Computed values

formula & space group & functional & net magnetic moment μ [μB/atom] \\
\hline
PtSbAs & Pmn21 & r²SCAN+rVV10 & 0.00 \\
Ba2Ac3As4 & R-3m & r²SCAN & 0.00 \\
KAsSeS & P1 & rev-vdW-DF2 & 0.00 \\
Li2MgC & P63/mmc & r²SCAN & 0.00 \\